Within r2SCAN, B3As2Sb in I-4m2 (+2% biaxial strain in the (001) plane, other dimensions held) is found to have an E(ε) − E(0) of 11.14 meV/atom and a mean in-plane stress σ∥ (positive = tensile) of 5.707 GPa.